Simulation summary

Ca4Ru (Ibam) by r2SCAN+rVV10 -> interband ε2 (0.5 eV) 37, interband ε2 (0.75 eV) 27, interband ε2 (1 eV) 18, interband ε2 (1.25 eV) 14, interband ε2 (1.5 eV) 12, interband ε2 (2 eV) 9.7
tetragonal Pt₅NiFe₄ (P4/mmm, No. 123) by DFT (r2SCAN) -> mean interband ε2 from 800 to 2500 nm 25
trigonal Cr₃SBr₇ (P3m1, No. 156) by r2SCAN+U+rVV10 -> electron mass (in the ab plane) 1.0 m_e, electron mass (along c) 3.5 m_e
monoclinic SrTiAs₂O₈ (C2/m, No. 12) by DFT (r2SCAN) -> bulk modulus 64 GPa
ScZrGa6 (P4/mmm) by DFT (r2SCAN) -> field gradient Vzz (Sc) -0.27 ×10²¹ V/m², field gradient's asymmetry (Sc) 0.00, quadrupole coupling size (Sc) 1.43 MHz, highest NQR line (Sc) 0.307 MHz, field gradient Vzz (Zr) 0.37 ×10²¹ V/m², field gradient's asymmetry (Zr) 0.00
tetragonal Y₁₀C₃Bi₄ (I4/mmm, No. 139) by r2SCAN+rVV10 -> formation energy -0.77 eV/atom
triclinic Mn₃Fe₂SnP₆O₂₄ (P1, No. 1) by r2SCAN+U shifted to the HSE06 gap -> refractive index at 589 nm (at 62° from c) 2.02, refractive index at 589 nm (at 38° from c) 2.08, refractive index at 589 nm (at 26° from a) 2.16
orthorhombic Al₄Ni₂LaCa (Amm2, No. 38) by DFT (r2SCAN) -> permittivity at 633 nm (ε1) 1.2, permittivity at 633 nm (ε2) 16
monoclinic Sc₆C₂AsSe₃ (C2/m, No. 12) by DFT (r2SCAN) -> volume 17.8 Å³/atom
orthorhombic RuMgB (Cmcm, No. 63) by DFT (r2SCAN) -> resistivity times mean free path along worst axis 15.0 ×10⁻¹⁶ Ω m²
Ba3CaF8 (I4/mmm) by DFT (r2SCAN) -> electrons per atom (filled shells, Ba 5p) 5.9, band centre from the valence band top (filled shells, Ba 5p) -8.16 eV, electrons per atom (filled shells, F 2p) 5.8, band centre from the valence band top (filled shells, F 2p) -0.80 eV
orthorhombic Pd₂Ni₃V (Cmmm, No. 65) by DFT (r2SCAN) -> reflectance (450 nm) 71 %, reflectance (550 nm) 72 %, reflectance (633 nm) 73 %, reflectance (650 nm) 73 %
Ba4YPd3O12 (R-3m) by DFT (r2SCAN) -> electrons per atom (filled shells, Ba 5p) 5.9, band centre from the Fermi level (filled shells, Ba 5p) -11.12 eV, electrons per atom (filled shells, Y 4d) 1.4, band centre from the Fermi level (filled shells, Y 4d) -2.74 eV, electrons per atom (filled shells, Pd 4d) 7.8, band centre from the Fermi level (filled shells, Pd 4d) -4.00 eV
Ca2MgIr4P3 (P-4m2) by DFT (r2SCAN) -> volume 16.5 Å³/atom
orthorhombic AlZnPd₂Sr₂ (Ibam, No. 72) by DFT (r2SCAN) -> volume 24.0 Å³/atom
orthorhombic AuBaSeF (Cmme, No. 67) by DFT (r2SCAN) -> mean electron effective mass 0.55 m_e
tetragonal C₈F₈ (I4₁/a, No. 88) by r2SCAN+rVV10 -> hole mass (in the ab plane) 6.5 m_e
monoclinic TiSc₂Li₃S₆ (C2/m, No. 12) by DFT (r2SCAN) -> formation energy -1.88 eV/atom
tetragonal Sr₈As₅H (I-4, No. 82) by r2SCAN+rVV10 -> field gradient Vzz (H) -0.049 ×10²¹ V/m², field gradient's asymmetry (H) 0.00, quadrupole coupling size (H) 0.0034 MHz, highest NQR line (H) 0.0025 MHz
orthorhombic IrErSi (Pnma, No. 62) by DFT (r2SCAN) -> reflectance (450 nm) 42 %, reflectance (550 nm) 41 %, reflectance (633 nm) 41 %, reflectance (650 nm) 42 %
orthorhombic Zn₉Ni₄Y₁₁ (Cmmm, No. 65) by DFT (r2SCAN) -> mean Bader charge (Y) 1.46 e, mean Bader charge (Ni) -1.42 e, mean Bader charge (Zn) -1.16 e
orthorhombic AlAu₃Cu₄ (Immm, No. 71) by DFT (r2SCAN) -> reflectance (450 nm) 49 %, reflectance (550 nm) 64 %, reflectance (633 nm) 79 %, reflectance (650 nm) 82 %
monoclinic Np₂AcNa₃Te₆ (C2/m, No. 12) by r2SCAN+rVV10 shifted to the HSE06 gap -> refractive index at long wavelengths 2.58, electronic permittivity 6.63, refractive index at 589 nm 3.10, birefringence at long wavelengths 0.255, birefringence at 589 nm 0.758, onset of direct absorption at 1 per μm 1.96 eV
hexagonal Au₁₅Pt (P-6m2, No. 187) by DFT (r2SCAN) -> mean Bader basin volume (Pt) 17.6 Å³, mean Bader basin volume (Au) 17.4 Å³
hexagonal Au₃Yb₇ (P6₃mc, No. 186) by DFT (r2SCAN) -> elastic constant (C11) 58.7 GPa, elastic constant (C12) 31.6 GPa, elastic constant (C13) 31.8 GPa, elastic constant (C33) 45.1 GPa, elastic constant (C44) 14.0 GPa
orthorhombic Al₂GaIrSc₃Ge₂ (Amm2, No. 38) by DFT (r2SCAN) -> states at the Fermi level 0.27 per eV per atom
BaAgGa2 (R-3m) by DFT (r2SCAN) -> states at the Fermi level 0.67 per eV per atom
orthorhombic In₆LaSr₅ (Cmmm, No. 65) by DFT (r2SCAN) -> reflectance (450 nm) 61 %, reflectance (550 nm) 63 %, reflectance (633 nm) 62 %, reflectance (650 nm) 61 %
rhombohedral UBe₂Ba₂O₆ (R-3m, No. 166) by r2SCAN+U -> field gradient Vzz (Ba) 12.0 ×10²¹ V/m², field gradient's asymmetry (Ba) 0.00, quadrupole coupling size (Ba) 68.3 MHz, highest NQR line (Ba) 34.1 MHz, field gradient Vzz (Be) 1.22 ×10²¹ V/m², field gradient's asymmetry (Be) 0.00
cubic Li₆GeI₈ (Fm-3m, No. 225) by r2SCAN+rVV10 -> electron density of states mass 1.1 m_e, effective density of conduction states at 300 K 2.9e+19 per cm³, distance to the next conduction band 0.92 eV, hole mass 1.4 m_e, hole density of states mass 5.0 m_e, effective density of valence states at 300 K 2.8e+20 per cm³
orthorhombic WUB₄ (Pbam, No. 55) by DFT (r2SCAN) -> formation energy -0.54 eV/atom
tetragonal Ir₃ZrLa₂Ge₄ (P-4m2, No. 115) by DFT (r2SCAN) -> states at Fermi level with spin-orbit coupling 0.56 per eV per atom